Computed values

[PBE+D3(BJ)] GaB3P4 (P-43m) (remark: doubtful: it includes the strain energy of another functional's geometry): energy of mixing ΔE_mix (reference states: BP and GaP, both in space group F-43m) = 228.6 meV/atom